Simulation summary

iodide sodalite (Al3Na4Si3O12I) by DFT (r2SCAN) -> hydrostatic piezoelectric coefficient 0.0 pC/N, largest piezoelectric shear coefficient 8.0 pC/N, largest coupling of a shear thickness vibration 4.7 %
inverse spinel magnesium orthostannate (Imma, no. 74) by hybrid DFT (HSE06) -> net magnetic moment 0.00 μB per atom
Cd2Na4As2O (I4/mmm, no. 139) by hybrid DFT (HSE06) -> formation energy -0.69 eV per atom
KSn2Se4 (Cm) by r²SCAN+rVV10, averaged at 300 K -> mean hole mass 3.00 mₑ